{"compound": "noncentrosymmetric orthorhombic Pca2₁ polymorph of Hf0.5Zr0.5O2", "system": "(101) film, -1% biaxial strain, Hf16Zr16O64 SQS cell, homogeneous polarization switching via the tetragonal phase", "method": "r2SCAN+rVV10", "average anion displacement during polarization switching, measured against the cations [Å]": 0.590, "mean effective charge of an anion over its switching displacement [e]": -1.97}
{"compound": "fluorinated monoclinic ZrO2(-111), with 18.0 F per nm²", "system": "ligand transfer F* + BCl3 → Cl* + BFCl2, which hands Cl to a top Zr atom (originally bonded to 5 F and 3 O; already with 1 Cl in place of as many F), 1.33 nm² cell", "method": "rev-vdW-DF2//r2SCAN+rVV10", "remark": "not checked against measurements; a surface atom is also pulled from its site; the product has a lower form; the starting surface has a lower form; the surface is metastable, as it has a lower form", "energy change of reaction, separated reactants to products after desorption [eV]": 0.08, "E_des of the gaseous product [eV]": 0.25}
{"compound": "gaseous SnCl4(PMe3)", "system": "name: tetrachloro(trimethylphosphine)tin", "method": "binary-encounter-Bethe (BEB) theory on G0W0 levels//ωB97X-D3(BJ)", "remark": "not checked against measurements", "Maxwellian-averaged ionization rate coefficient at an electron temperature of 2 eV [m³/s]": 6.8e-16, "Maxwellian-averaged ionization rate coefficient at an electron temperature of 3 eV [m³/s]": 6.1e-15, "Maxwellian-averaged ionization rate coefficient at an electron temperature of 5 eV [m³/s]": 4.2e-14, "Maxwellian-averaged ionization rate coefficient at an electron temperature of 10 eV [m³/s]": 2.2e-13}
{"compound": "amorphous phase of HfSiO4", "system": "reaction Si-O + NH3 → Si-NH2 + H-O of one molecule with one Si-O bond, one typical site, d(Si–O) = 1.59 Å, ∠Si–O–Hf = 157°, attacked Si coordination 4 O, leaving O coordination 1 Si + 1 Hf", "method": "r2SCAN+rVV10", "remark": "this method missed its lab check on reaction energies; a learned potential made the glass; other bonds change too; the search is unsure in glasses with a metal; the attacked bond doesn't fully break", "change in Gibbs free energy on reaction at 1 bar per gaseous species and 25 °C [eV]": 0.95, "change in Gibbs free energy on reaction at 1 bar per gaseous species and 400 °C [eV]": 1.56, "change in Gibbs free energy on reaction at 1 bar per gaseous species and 900 °C [eV]": 2.32}